Computed values

monoclinic Y2Co [C2/m] by DFT (r2SCAN) => average QTAIM charge of Y 1.04 e, average QTAIM charge of Co -2.07 e